Relaxed structures from a DFT study of Ge on Hf's site near the interface of amorphous HfO2 on amorphous SiO2

They can include metastable forms and reference structures, such as a clean host or a free molecule. Learned potentials proposed many of the starting structures, and made any amorphous part.

A periodic cell (GeHf39O150Si35, charge +2), relaxed in r2SCAN:
225
Lattice="11 0 0 0 11 0 0 0 24.3671" pbc="T T T"
O 7.179 3.861 0.021
Hf 7.956 7.391 0.127
O 6.672 9.196 0.066
Si 8.107 2.521 0.159
Ge 3.401 10.888 0.422
O 1.24 3.284 0.497
O 7.208 1.369 0.927
Hf 4.536 7.159 0.889
O 1.164 8.437 0.864
O 9.355 2.955 1.122
Hf 10.619 4.678 1.077
Hf 10.907 10.161 1.243
O 8.97 6.041 1.317
O 9.046 8.921 1.301
O 1.74 0.157 1.399
O 6.464 6.699 1.57
O 3.821 9.435 1.575
Hf 7.551 10.431 1.644
O 4.06 0.947 1.876
O 9.429 0.367 2.033
Hf 2.366 2.151 1.966
O 0.687 5.787 2.323
O 3.435 6.688 2.437
O 3.975 3.403 2.621
Hf 7.628 5.294 2.759
O 0.316 2.051 2.851
Hf 5.606 2.053 2.872
O 7.299 3.185 2.922
O 5.93 10.964 2.938
O 0.098 9.108 3.008
Hf 1.521 7.578 3.058
Hf 9.104 2.171 3.167
O 9.604 4.315 3.215
O 7.465 9.141 3.192
O 1.08 3.231 3.333
Hf 9.253 8.255 3.386
Hf 3.636 10.426 3.4
Hf 3.94 5.149 3.804
O 2.506 1.066 3.892
O 5.909 5.328 3.852
O 8.13 0.671 4.242
O 8.189 6.614 4.168
O 2.717 8.757 4.216
Hf 0.148 5.056 4.381
O 10.796 7.118 4.385
O 2.072 5.944 4.54
O 5.347 1.825 4.749
Hf 6.598 10.054 4.836
Hf 1.145 1.938 5.143
O 9.97 2.365 5.121
O 4.608 10.195 5.11
O 9.132 9.097 5.229
O 3.683 3.844 5.337
O 6.052 8.161 5.389
O 4.389 6.266 5.615
O 0.234 0.164 5.681
O 1.145 3.907 5.749
Hf 6.497 6.147 5.774
O 7.512 4.419 5.92
Hf 9.127 0.345 6.026
O 10.066 5.389 6.079
Hf 4.062 8.383 6.121
Hf 9.775 7.389 6.271
Hf 4.394 2.26 6.462
Hf 2.627 5.169 6.622
O 7.232 10.68 6.623
O 2.366 1.653 6.707
Hf 9.094 3.613 6.711
O 8.357 1.808 7.15
O 7.999 6.932 7.076
O 0.416 8.082 7.123
O 2.74 9.762 7.306
Hf 0.783 10.112 7.298
O 2.984 7.076 7.354
O 4.858 0.549 7.518
O 5.867 2.884 7.685
O 9.727 10.337 7.725
O 5.03 8.702 7.856
O 10.983 3.101 8.03
O 3.37 3.709 7.956
O 1.189 5.511 8.066
O 5.804 5.806 8.073
Hf 6.729 0.994 8.259
Hf 1.781 2.275 8.64
O 8.783 4.249 8.604
O 0.804 0.512 8.721
Hf 1.626 7.427 8.819
Hf 7.768 6.067 8.941
Hf 4.006 10.338 8.953
Hf 5.08 4.037 9.304
Hf 10.775 4.657 9.335
O 9.767 6.533 9.268
Hf 4.901 7.376 9.374
O 3.309 1.253 9.516
O 0.401 8.98 9.539
O 3.166 8.49 9.636
O 6.071 10.43 9.578
O 8.386 1.175 9.655
Hf 10.004 10.857 9.738
O 6.929 7.605 9.842
O 3.775 5.794 9.909
O 5.936 2.207 10.104
O 6.826 4.667 10.22
O 1.349 3.534 10.318
O 1.041 6.292 10.538
Hf 7.929 2.95 10.648
O 9.025 9.298 10.652
Hf 10.399 7.735 10.93
O 3.948 3.631 11.031
O 9.813 3.706 10.972
Hf 7.028 9.365 11.053
O 10.778 0.916 11.152
O 5.103 8.316 11.305
O 3.891 10.564 11.281
Hf 4.184 1.649 11.438
Hf 2.57 5.072 11.492
O 9.022 6.671 11.945
Hf 0.24 2.597 11.98
Si 4.183 9.294 12.244
O 7.336 10.929 12.17
O 2.344 1.846 12.349
O 7.808 2.458 12.51
O 0.342 8.059 12.595
O 5.402 1.548 12.957
O 1.083 4.338 12.972
O 3.513 5.918 12.983
O 7.293 8.227 13.016
Si 6.975 1.187 13.117
O 2.969 8.663 13.092
Si 8.438 7.083 13.376
O 5.257 9.738 13.41
O 0.335 1.863 13.826
Si 1.872 1.395 13.877
Si 0.09 7.69 14.146
O 2.054 10.833 14.056
O 9.705 4.16 14.222
O 7.761 5.869 14.186
Si 6.183 8.667 14.192
Si 0.287 4.61 14.417
Si 4.35 6.029 14.359
O 5.387 7.295 14.415
O 9.485 7.845 14.359
Si 2.391 9.335 14.472
O 7.41 0.876 14.645
O 5.093 4.595 14.559
O 0.463 6.193 14.576
O 2.832 2.161 14.9
O 1.04 8.653 15.019
Si 8.448 4.725 15.118
O 7.038 9.366 15.368
O 3.513 9.296 15.64
O 7.255 3.77 15.687
O 3.475 6.267 15.716
O 0.778 3.935 15.791
Si 7.673 10.828 15.835
Si 5.64 3.89 15.925
O 4.996 2.433 16.253
O 9.243 10.867 16.284
Si 3.446 1.985 16.387
O 9.186 5.36 16.404
O 0.353 1.465 16.78
O 3.154 0.5 16.928
Si 0.952 2.971 17.076
Si 3.447 9.936 17.135
O 6.886 0.229 17.188
O 5.114 4.819 17.165
Si 4.203 6.174 17.172
Si 10.11 0.635 17.433
O 2.549 2.929 17.357
O 5.267 7.366 17.46
Si 8.908 5.63 17.966
O 2.413 9.037 17.995
O 4.79 9.9 17.974
O 7.542 6.403 18.137
O 9.231 1.75 18.242
O 3.084 6.402 18.318
Si 6.274 10.3 18.347
O 0.203 3.487 18.423
O 10.142 6.489 18.525
O 7.098 8.919 18.542
Si 6.438 7.44 18.581
O 10.61 10.594 18.583
O 8.719 4.254 18.783
Si 9.759 3.062 19.037
Si 2.606 7.797 19.03
O 1.218 7.498 19.727
O 6.242 0.035 19.771
Si 10.669 7.185 19.863
O 5.908 7.042 20.07
Si 10.189 10.164 20.089
O 3.617 8.25 20.222
O 9.913 8.582 20.159
O 8.828 10.892 20.542
O 9.807 2.822 20.656
Si 7.336 0.371 20.886
O 7.324 1.978 21.002
O 10.454 6.209 21.143
Si 4.73 7.477 21.097
O 0.375 10.586 21.143
Si 8.522 2.846 21.634
O 4.012 6.188 21.786
O 7.982 4.34 21.93
O 5.39 8.518 22.179
O 6.92 10.686 22.297
O 5.38 4.121 22.504
Si 0.727 0.051 22.636
O 1.151 1.633 22.631
O 2.728 3.916 22.689
Si 10.646 6.682 22.671
O 0.964 7.656 22.708
Si 4.013 4.94 22.825
Si 6.811 4.689 22.991
O 8.787 2.156 23.105
Si 5.852 9.774 23.064
O 9.38 7.527 23.191
O 6.812 6.261 23.306
O 2.025 10.097 23.285
Si 2.015 2.706 23.49
O 4.688 10.736 23.616
O 10.838 5.412 23.669
Si 1.881 8.448 23.747
O 10.593 10.705 23.72
O 3.38 7.958 23.843
O 3.087 1.767 24.297
O 4.136 5.46 24.364

A periodic cell (GeHf39O150Si35, charge +2), relaxed in r2SCAN:
225
Lattice="11 0 0 0 11 0 0 0 24.3671" pbc="T T T"
O 7.029 3.675 0.01
Si 8.027 2.4 0.153
Hf 7.887 7.372 0.18
O 1.23 3.348 0.546
O 0.753 8.885 0.532
O 7.123 1.258 0.942
Hf 4.247 7.423 0.997
O 9.317 2.869 1.071
Hf 10.513 4.719 1.121
O 6.132 7.973 1.257
O 2.21 0.132 1.42
O 8.967 8.712 1.431
O 8.653 5.85 1.478
Hf 7.462 10.172 1.474
Hf 0.018 10.54 1.465
O 9.169 0.161 1.984
Hf 2.219 2.264 2.136
O 4.533 0.284 2.327
O 0.594 5.895 2.296
O 3.121 8.732 2.266
O 3.334 6.314 2.443
O 0.279 1.376 2.617
O 4.155 3.166 2.592
O 5.853 10.823 2.743
Hf 5.77 1.978 2.92
O 7.44 3.054 3.005
O 0.293 9.193 3.017
Hf 9.296 1.952 3.082
O 9.808 4.162 3.224
Hf 1.68 7.474 3.22
Hf 7.902 5.049 3.261
O 1.484 3.505 3.436
Hf 9.355 8.372 3.443
O 7.54 9.322 3.375
O 5.964 5.441 3.638
Hf 3.031 10.202 3.593
Hf 4.022 5.007 3.781
O 2.55 1.144 3.893
O 8.153 0.688 4.287
O 8.29 6.766 4.329
Hf 0.333 5.004 4.391
O 10.845 7.088 4.391
O 2.172 5.928 4.646
O 5.545 1.547 4.806
O 2.382 8.665 4.792
O 4.465 10.085 4.926
Hf 6.494 10.19 4.882
Hf 1.197 2.02 5.125
O 10.074 2.33 5.081
O 9.382 9.146 5.322
O 3.833 3.757 5.355
O 7.659 4.48 5.476
O 6.075 8.23 5.461
O 0.342 0.171 5.629
O 4.475 6.235 5.579
Hf 6.551 6.274 5.777
O 1.25 3.896 5.877
Hf 9.214 0.287 5.996
O 10.158 5.308 6.067
Hf 9.845 7.32 6.243
Hf 4.057 8.347 6.18
Hf 4.475 2.16 6.456
Hf 9.09 3.582 6.592
O 7.31 10.611 6.638
O 2.441 1.61 6.68
Hf 2.753 5.112 6.663
O 8.398 1.781 7.085
O 8.058 6.87 7.088
O 0.474 8.006 7.16
Hf 0.855 10.04 7.184
O 2.806 9.716 7.369
O 4.93 0.465 7.496
O 3.145 6.988 7.472
O 5.955 2.836 7.645
O 9.834 10.333 7.717
O 5.077 8.701 7.895
O 0.008 3.003 7.995
O 3.452 3.635 7.967
O 5.87 5.758 8.029
O 1.273 5.47 8.067
Hf 6.812 0.935 8.246
O 8.798 4.221 8.461
Hf 1.819 2.188 8.604
O 0.929 0.393 8.672
Hf 1.671 7.388 8.845
Hf 7.812 6.026 8.963
Hf 4.051 10.301 8.989
Hf 10.819 4.587 9.245
Hf 5.132 3.979 9.295
O 9.808 6.456 9.269
Hf 4.918 7.333 9.36
O 3.384 1.239 9.502
O 8.453 1.103 9.617
O 0.427 8.912 9.593
O 6.124 10.408 9.583
O 3.197 8.456 9.676
Hf 10.118 10.755 9.712
O 6.947 7.566 9.827
O 3.835 5.735 9.922
O 5.987 2.165 10.077
O 6.894 4.609 10.193
O 1.39 3.497 10.277
O 1.09 6.25 10.533
Hf 7.981 2.874 10.598
O 9.068 9.24 10.644
O 9.842 3.681 10.889
Hf 10.418 7.651 10.934
O 4.005 3.597 11.029
Hf 7.072 9.323 11.03
O 10.868 0.912 11.067
O 5.135 8.294 11.293
O 3.911 10.544 11.27
Hf 4.213 1.626 11.436
Hf 2.6 5.028 11.477
Hf 0.263 2.59 11.927
O 9.008 6.614 11.946
O 7.368 10.89 12.143
Si 4.201 9.266 12.223
O 2.372 1.858 12.336
O 7.883 2.417 12.461
O 0.361 7.976 12.593
O 5.459 1.54 12.933
O 1.052 4.329 12.961
O 3.504 5.891 12.983
O 7.292 8.196 12.998
Si 7.028 1.164 13.069
O 2.966 8.649 13.053
Si 8.428 7.05 13.371
O 5.258 9.724 13.399
O 0.327 1.851 13.778
Si 1.867 1.399 13.851
O 2.049 10.834 14.006
Si 0.087 7.651 14.146
O 7.734 5.867 14.213
Si 6.185 8.648 14.169
O 9.671 4.167 14.254
O 9.483 7.816 14.343
Si 0.264 4.588 14.414
Si 4.334 6.025 14.362
O 5.372 7.29 14.404
Si 2.367 9.33 14.417
O 7.493 0.868 14.583
O 5.079 4.598 14.584
O 0.463 6.166 14.612
O 2.804 2.176 14.888
O 1.021 8.656 14.984
Si 8.426 4.738 15.161
O 7.063 9.348 15.33
O 3.473 9.298 15.597
O 7.232 3.787 15.74
O 3.456 6.282 15.715
O 0.743 3.9 15.787
Si 7.668 10.822 15.781
Si 5.614 3.909 15.961
O 4.952 2.458 16.278
O 9.197 10.874 16.344
Si 3.403 2.007 16.382
O 9.163 5.39 16.442
O 0.294 1.469 16.843
O 3.091 0.516 16.891
O 6.769 0.275 17.035
Si 0.906 2.977 17.097
Si 3.363 9.949 17.078
O 5.08 4.85 17.192
Si 4.181 6.213 17.174
O 2.505 2.933 17.367
O 5.256 7.402 17.429
Si 10.014 0.696 17.487
O 2.313 9.077 17.944
O 4.712 9.881 17.9
Si 8.891 5.726 17.992
O 7.533 6.519 18.144
O 9.137 1.858 18.238
Si 6.169 10.393 18.225
O 3.06 6.473 18.317
O 0.163 3.528 18.435
O 10.106 6.624 18.533
O 7.029 9.049 18.528
Si 6.409 7.547 18.557
O 10.432 10.694 18.702
O 8.714 4.376 18.857
Si 2.544 7.866 19.007
Si 9.713 3.139 19.06
O 6.071 0.306 19.53
O 1.176 7.568 19.745
Si 10.622 7.274 19.9
O 5.878 7.175 20.052
O 3.571 8.379 20.168
Si 9.938 10.264 20.18
O 9.871 8.665 20.266
O 8.494 10.855 20.584
Si 7.068 0.596 20.732
O 9.779 2.853 20.677
O 7.266 2.184 20.818
Si 4.684 7.614 21.049
O 10.377 6.261 21.149
O 0.014 10.849 21.286
Si 8.466 2.886 21.628
O 3.959 6.345 21.744
O 7.968 4.367 22.026
O 6.308 0.126 22.077
O 5.312 8.632 22.17
O 1.222 1.925 22.531
O 5.295 4.224 22.496
Si 0.577 0.436 22.645
O 0.908 7.711 22.595
Si 10.549 6.759 22.678
O 2.695 4.146 22.757
Si 4.002 5.149 22.832
O 8.638 2.057 23.043
Si 5.895 9.886 22.978
O 1.971 10.393 23.039
Si 6.751 4.626 23.068
O 9.291 7.596 23.198
Si 2.034 2.917 23.525
O 6.775 6.159 23.494
Si 1.649 8.673 23.622
O 10.74 5.519 23.732
O 3.165 8.345 23.947
O 7.184 9.478 23.899
O 10.743 0.296 23.982
O 4.779 10.501 24.061
Ge 3.184 0.092 24.282
O 3.172 1.893 24.253
O 4.105 5.748 24.319

A periodic cell (GeHf39O150Si35, charge +2), relaxed in r2SCAN:
225
Lattice="11 0 0 0 11 0 0 0 24.3671" pbc="T T T"
Ge 3.505 0.287 0.146
Si 7.926 2.382 0.289
O 6.831 3.614 0.343
Hf 7.884 7.258 0.382
O 1.366 3.157 0.48
O 1.102 8.538 0.794
O 1.913 0.291 0.947
Hf 4.462 7.598 0.943
O 7.051 1.17 0.996
O 9.293 2.768 1.109
Hf 10.56 4.561 1.133
O 8.989 8.598 1.419
Hf 0.041 10.469 1.435
O 8.705 5.722 1.51
O 6.243 8.13 1.508
Hf 7.383 10.086 1.599
O 4.111 0.945 1.69
O 3.474 9.028 1.877
O 9.167 0.075 1.985
Hf 2.292 2.129 2.122
O 0.712 5.788 2.189
O 3.589 6.469 2.28
O 0.294 1.269 2.619
O 4.206 3.309 2.593
Hf 5.736 1.93 2.78
O 5.818 10.754 2.914
O 7.475 2.94 3.039
Hf 1.702 7.6 2.998
O 0.282 9.176 2.998
Hf 9.342 1.838 3.119
O 9.912 4.065 3.216
O 1.53 3.361 3.432
Hf 7.992 4.911 3.383
O 7.656 9.213 3.432
Hf 3.743 10.309 3.431
Hf 9.434 8.32 3.463
Hf 4.125 5.067 3.728
O 6.09 5.487 3.68
O 2.609 0.921 3.836
O 8.241 0.594 4.345
Hf 0.489 4.978 4.304
O 0.031 7.083 4.308
O 8.46 6.696 4.355
O 2.812 8.645 4.362
O 2.306 5.921 4.469
O 5.502 1.616 4.705
Hf 6.644 10.151 4.906
Hf 1.274 1.925 5.084
O 10.154 2.242 5.103
O 4.635 10.149 5.183
O 3.946 3.817 5.322
O 9.469 9.095 5.349
O 7.779 4.437 5.481
O 6.176 8.18 5.456
O 4.548 6.241 5.59
O 0.406 0.127 5.722
O 1.36 3.86 5.816
Hf 6.618 6.245 5.794
O 10.286 5.274 5.975
Hf 9.297 0.273 6.059
Hf 4.137 8.336 6.137
Hf 9.937 7.259 6.202
Hf 4.558 2.188 6.398
O 2.528 1.627 6.646
Hf 9.254 3.556 6.618
Hf 2.826 5.109 6.607
O 7.375 10.619 6.696
O 8.47 1.796 7.108
O 8.161 6.837 7.08
O 0.546 7.981 7.136
O 2.837 9.709 7.329
Hf 0.876 10.019 7.3
O 3.164 6.998 7.412
O 4.98 0.524 7.526
O 6.022 2.871 7.614
O 9.851 10.321 7.783
O 3.514 3.666 7.936
O 5.125 8.702 7.883
O 0.048 3.034 7.962
O 1.33 5.444 8.047
O 5.937 5.78 8.019
Hf 6.858 0.963 8.249
O 8.869 4.259 8.453
Hf 1.882 2.226 8.554
O 0.948 0.457 8.716
Hf 1.732 7.36 8.817
Hf 4.096 10.315 8.948
Hf 7.872 6.05 8.964
Hf 5.185 3.991 9.26
Hf 10.872 4.61 9.253
O 9.873 6.479 9.261
Hf 4.965 7.355 9.361
O 3.404 1.258 9.485
O 8.498 1.137 9.646
O 3.24 8.461 9.646
O 0.488 8.922 9.553
O 6.154 10.425 9.585
O 6.99 7.594 9.825
Hf 10.132 10.811 9.758
O 3.854 5.761 9.893
O 6.027 2.193 10.055
O 6.935 4.637 10.183
O 1.421 3.489 10.272
O 1.122 6.234 10.512
Hf 8.002 2.908 10.612
O 9.114 9.273 10.666
O 9.875 3.692 10.889
Hf 10.463 7.681 10.906
O 4.035 3.617 10.993
Hf 7.102 9.346 11.024
O 10.89 0.896 11.161
O 5.154 8.327 11.301
O 3.909 10.562 11.258
Hf 4.191 1.645 11.416
Hf 2.627 5.037 11.446
Hf 0.287 2.611 11.942
O 9.011 6.654 11.883
O 7.37 10.922 12.134
Si 4.212 9.301 12.228
O 2.395 1.904 12.383
O 7.862 2.458 12.471
O 0.407 7.926 12.577
O 5.437 1.566 12.905
O 3.51 5.944 12.934
Si 7.003 1.195 13.049
O 1.054 4.341 12.996
O 7.295 8.223 12.985
O 2.985 8.705 13.094
Si 8.43 7.061 13.317
O 5.264 9.758 13.409
O 0.323 1.885 13.802
Si 1.866 1.454 13.896
O 7.705 5.868 14.122
Si 0.099 7.64 14.131
O 2.073 10.893 14.06
O 9.636 4.17 14.214
Si 6.189 8.667 14.158
Si 4.301 6.073 14.33
O 9.488 7.808 14.295
Si 0.229 4.588 14.436
O 5.368 7.313 14.396
Si 2.364 9.377 14.454
O 7.423 0.911 14.573
O 5.003 4.63 14.588
O 0.452 6.167 14.645
O 2.736 2.269 14.963
O 1.002 8.683 14.961
Si 8.375 4.75 15.097
O 7.052 9.364 15.329
O 7.159 3.847 15.732
O 3.382 6.357 15.654
O 3.408 9.355 15.696
Si 7.526 10.879 15.786
O 0.613 3.922 15.858
Si 5.539 3.987 15.984
O 9.001 0.005 16.441
O 4.83 2.581 16.395
O 9.134 5.429 16.351
Si 3.282 2.103 16.476
O 6.486 0.311 16.935
O 2.984 0.593 16.949
O 0.11 1.542 16.982
Si 4.091 6.331 17.119
Si 0.736 3.045 17.207
O 5.032 4.995 17.179
Si 3.238 10.025 17.165
O 5.142 7.55 17.341
O 2.341 2.985 17.472
Si 9.823 0.771 17.607
Si 8.809 5.819 17.871
O 7.514 6.731 17.888
O 2.168 9.15 18.02
O 4.531 9.97 18.088
Si 6.016 10.499 18.229
O 2.959 6.561 18.263
O 8.972 1.908 18.439
Si 6.348 7.655 18.413
O 10.957 3.615 18.535
O 10.056 6.629 18.48
O 6.913 9.173 18.503
O 8.484 4.495 18.739
O 10.209 10.656 18.715
Si 2.422 7.903 19.032
Si 9.47 3.291 19.144
O 6.052 0.463 19.492
O 1.068 7.575 19.813
O 5.845 7.146 19.879
Si 10.502 7.247 19.89
O 3.496 8.319 20.202
Si 9.771 10.205 20.199
O 9.669 8.593 20.258
O 8.377 10.882 20.682
Si 6.944 0.615 20.796
O 9.372 3.215 20.789
Si 4.678 7.505 20.924
O 6.99 2.208 21.019
O 10.236 6.146 21.067
O 10.931 10.71 21.209
O 3.998 6.106 21.47
Si 8.097 3.081 21.783
O 6.122 10.969 22.041
O 5.371 8.362 22.142
O 7.379 4.468 22.317
O 2.355 4.03 22.538
O 1.036 1.577 22.641
Si 3.548 5.127 22.643
Si 10.296 6.461 22.65
Si 0.525 0.016 22.652
O 0.571 7.483 22.768
Si 5.872 9.687 22.941
O 1.79 9.904 22.924
O 8.44 2.215 23.131
O 8.937 7.168 23.134
O 4.8 4.272 23.172
Si 1.982 2.66 23.376
O 3.096 7.682 23.534
O 3.382 1.817 23.647
Si 6.327 4.649 23.556
O 10.546 5.197 23.648
Si 1.5 8.44 23.621
O 3.063 6.243 23.91
O 7.119 9.377 23.93
O 10.538 10.714 23.877
O 4.58 10.025 23.966
O 6.198 6.15 24.176

A periodic cell (GeHf39O150Si35, charge +1, net moment 1 μB), relaxed in r2SCAN:
225
Lattice="11 0 0 0 11 0 0 0 24.3671" pbc="T T T"
O 6.939 3.587 0.06
Ge 3.484 0.405 0.168
Si 7.971 2.335 0.185
Hf 7.861 7.343 0.174
O 0.515 9.071 0.209
O 1.306 3.274 0.539
O 1.872 0.393 0.929
Hf 4.185 7.513 0.902
O 7.042 1.194 0.969
O 9.292 2.797 1.06
Hf 10.555 4.676 1.126
O 6.08 8.053 1.247
O 8.89 8.643 1.409
Hf 10.987 10.616 1.446
O 8.673 5.799 1.473
Hf 7.315 10.075 1.559
O 4.05 0.956 1.777
O 9.111 0.126 1.97
Hf 2.286 2.221 2.128
O 3.141 8.989 2.12
O 0.641 5.869 2.273
O 3.425 6.525 2.494
O 4.186 3.329 2.602
O 0.255 1.365 2.679
Hf 5.712 1.935 2.777
O 0.283 9.113 2.795
O 5.774 10.752 2.919
O 7.42 3.002 2.985
Hf 9.274 1.911 3.094
O 9.85 4.11 3.214
Hf 7.939 4.987 3.262
Hf 1.783 7.648 3.264
Hf 9.392 8.298 3.378
O 7.577 9.163 3.378
O 1.536 3.456 3.456
Hf 3.689 10.362 3.466
O 6.029 5.487 3.686
Hf 4.072 5.068 3.759
O 2.559 0.977 3.852
O 8.185 0.623 4.315
Hf 0.41 5.027 4.332
O 8.415 6.697 4.314
O 10.972 7.154 4.386
O 2.23 5.962 4.637
O 2.678 8.767 4.649
O 5.445 1.657 4.699
Hf 6.638 10.118 4.88
Hf 1.213 1.982 5.062
O 10.087 2.287 5.096
O 4.645 10.153 5.196
O 9.393 9.137 5.269
O 3.874 3.828 5.358
O 7.726 4.444 5.465
O 6.161 8.173 5.471
O 4.517 6.254 5.611
O 0.354 0.158 5.65
O 1.278 3.879 5.845
Hf 6.587 6.223 5.775
Hf 9.251 0.305 6.026
O 10.221 5.328 6.007
Hf 9.886 7.334 6.2
Hf 4.142 8.353 6.189
Hf 4.508 2.19 6.402
O 2.471 1.622 6.636
Hf 9.183 3.595 6.586
Hf 2.772 5.136 6.631
O 7.347 10.633 6.682
O 8.437 1.813 7.102
O 8.114 6.847 7.071
O 0.511 8.033 7.14
Hf 0.884 10.07 7.212
O 2.824 9.709 7.397
O 4.942 0.535 7.546
O 3.189 7.001 7.488
O 5.981 2.876 7.614
O 9.852 10.313 7.73
O 5.124 8.733 7.922
O 0.029 3.042 7.988
O 3.465 3.66 7.96
O 5.901 5.771 8.028
O 1.284 5.497 8.051
Hf 6.832 0.965 8.234
O 8.841 4.26 8.449
Hf 1.853 2.233 8.55
O 0.92 0.453 8.673
Hf 1.698 7.412 8.826
Hf 7.839 6.045 8.95
Hf 4.078 10.323 8.984
Hf 10.845 4.621 9.245
Hf 5.156 3.994 9.266
O 9.833 6.485 9.278
Hf 4.937 7.348 9.361
O 3.364 1.255 9.503
O 8.473 1.126 9.63
O 0.452 8.939 9.596
O 6.153 10.439 9.597
O 3.221 8.463 9.69
Hf 10.13 10.784 9.716
O 6.969 7.584 9.826
O 3.856 5.749 9.924
O 5.997 2.191 10.061
O 6.917 4.624 10.182
O 1.406 3.516 10.271
O 1.111 6.266 10.518
Hf 7.989 2.893 10.601
O 9.088 9.268 10.655
O 9.852 3.696 10.888
Hf 10.432 7.673 10.92
O 4.015 3.617 11.016
Hf 7.087 9.343 11.02
O 10.867 0.906 11.109
O 5.153 8.312 11.296
O 3.92 10.561 11.259
Hf 4.195 1.649 11.41
Hf 2.615 5.048 11.458
Hf 0.277 2.609 11.909
O 8.995 6.64 11.917
Si 4.199 9.28 12.208
O 7.361 10.891 12.173
O 2.371 1.874 12.339
O 7.86 2.43 12.463
O 0.366 7.925 12.597
O 5.431 1.557 12.911
O 1.051 4.341 12.971
O 3.507 5.908 12.98
O 7.279 8.205 13.001
O 2.944 8.671 13.017
Si 6.995 1.181 13.064
Si 8.411 7.048 13.346
O 5.23 9.729 13.409
Si 1.851 1.413 13.846
O 0.32 1.89 13.776
O 1.994 10.843 13.988
Si 0.071 7.621 14.148
O 7.714 5.848 14.165
Si 6.17 8.659 14.166
O 9.658 4.159 14.251
O 9.466 7.792 14.333
Si 0.254 4.571 14.423
Si 4.327 6.031 14.362
O 5.368 7.295 14.419
Si 2.327 9.337 14.379
O 7.393 0.913 14.601
O 5.06 4.596 14.585
O 0.448 6.149 14.649
O 2.79 2.17 14.895
O 0.993 8.654 14.966
Si 8.404 4.738 15.136
O 7.036 9.372 15.329
O 3.425 9.303 15.563
O 7.213 3.791 15.733
O 3.442 6.279 15.713
O 0.709 3.887 15.811
Si 7.632 10.852 15.77
Si 5.594 3.901 15.958
O 9.184 10.94 16.241
O 4.933 2.449 16.281
Si 3.381 2.001 16.39
O 9.128 5.418 16.409
O 3.058 0.511 16.898
O 0.283 1.455 16.869
Si 3.33 9.939 17.047
O 6.803 0.274 17.083
Si 0.883 2.967 17.123
O 5.053 4.834 17.193
Si 4.154 6.198 17.177
O 2.486 2.929 17.378
O 5.232 7.378 17.445
Si 9.968 0.691 17.451
O 4.715 9.851 17.793
O 2.302 9.066 17.937
Si 8.878 5.736 17.965
O 7.525 6.534 18.141
O 9.121 1.849 18.246
Si 6.131 10.382 18.227
O 3.023 6.456 18.309
O 0.142 3.508 18.469
O 10.101 6.631 18.492
Si 6.382 7.529 18.574
O 6.976 9.039 18.568
O 10.281 10.584 18.594
O 8.693 4.378 18.812
Si 2.522 7.855 19.003
Si 9.674 3.138 19.074
O 5.928 0.295 19.524
O 1.149 7.567 19.739
Si 10.594 7.255 19.887
O 5.855 7.123 20.059
O 3.57 8.358 20.149
Si 9.809 10.236 20.102
O 9.836 8.637 20.275
O 8.333 10.763 20.489
Si 6.95 0.555 20.72
O 9.675 2.881 20.693
O 7.189 2.135 20.824
Si 4.655 7.568 21.05
O 10.826 0.008 21.11
O 10.318 6.182 21.081
Si 8.367 2.855 21.653
O 3.901 6.309 21.716
O 6.208 0.075 22.072
O 7.829 4.317 22.078
O 5.295 8.544 22.199
Si 0.527 0.315 22.507
O 0.817 7.605 22.526
O 1.038 1.862 22.602
O 5.168 4.193 22.571
Si 10.495 6.637 22.63
O 2.529 4.188 22.68
O 1.79 10.249 22.653
Si 3.867 5.14 22.84
Si 5.882 9.818 22.988
O 8.553 2.003 23.055
Si 6.627 4.569 23.148
O 9.21 7.441 23.145
Si 1.562 8.758 23.346
Si 2.002 2.87 23.438
O 6.657 6.088 23.622
O 10.711 5.41 23.693
O 3.361 1.994 23.805
O 10.544 10.984 23.791
O 2.957 8.281 23.905
O 7.189 9.448 23.886
O 4.743 10.314 24.095
O 3.956 5.773 24.316
